BHCl/W(110) adsorption system
functional: rev-vdW-DF2
nearest surface W distance from adsorbate B: 2.15 Å
nearest surface W distance from adsorbate H: 1.93 Å
nearest surface W distance from adsorbate Cl: 2.89 Å
B–H bond length in the adsorbate: 1.29 Å
B–Cl bond length in the adsorbate: 1.80 Å